DFT results

Compound; Case; Method; Remark; Average N–Ru ICOHP of added N bonded to 3 Ru [eV]; ICOBI bond index of the N–Ru bonds, averaged over added N with Ru coordination number 3
Ru(10-10) slab, initially bare, with N surface coverage of 8.7 atoms per square nanometre; 0.92 nm² supercell; r2SCAN+rVV10; "from a provisional projection; r2SCAN+rVV10's magnetism here may be an artefact"; -5.02; 0.74